Calculated properties

- reaction Ru(hfac)2(CO)2* → Ru(hfac)2(CO)* + CO* on Ru(0001) precovered with 5.0 H per nm², 1.59 nm² cell, hfac: hexafluoroacetylacetonate: harmonic transition-state theory on optB88-vdW//rev-vdW-DF2 (remark: the same calculation in rev-vdW-DF2 missed its lab check on clean surfaces' barriers; the search may have missed a lower arrangement of the layer; may be too fast, as any rise to the separated fragments isn't counted) log10 of the forward rate constant in s⁻¹ (200 °C) 10.3, log10 of the forward rate constant in s⁻¹ (300 °C) 10.8, log10 of the forward rate constant in s⁻¹ (400 °C) 11.3
- IrF6* → IrF5* + F* on Ir(211) precovered with 6.4 CH3/nm², 1.09 nm² cell: harmonic transition-state theory on rev-vdW-DF2 (remark: this method missed its lab check on clean surfaces' barriers; may be too fast, as any rise to the separated fragments isn't counted) log10 of the forward rate constant in s⁻¹ (200 °C) 9.5, log10 of the forward rate constant in s⁻¹ (300 °C) 10.1, log10 of the forward rate constant in s⁻¹ (400 °C) 10.5, log10 of the reaction probability per collision from the gas (300 °C, if the layer doesn't block it) 0.0
- loss of the acetylacetonate ligand from Rh(acac)(CO)2* to give Rh(CO)2* + acac* on Rh(211) bearing 11.2 preadsorbed H per nm², 1.78 nm² cell, acac: acetylacetonate: harmonic transition-state theory on r2SCAN+rVV10//rev-vdW-DF2 (remark: the same calculation in rev-vdW-DF2 missed its lab check on clean surfaces' barriers; the slab's lower magnetic state isn't used; may be too fast, as any rise to the separated fragments isn't counted) log10 of the forward rate constant in s⁻¹ (200 °C) 9.0, log10 of the forward rate constant in s⁻¹ (300 °C) 9.6, log10 of the forward rate constant in s⁻¹ (400 °C) 10.1, log10 of the reaction probability per collision from the gas (300 °C, if the layer doesn't block it) 0.0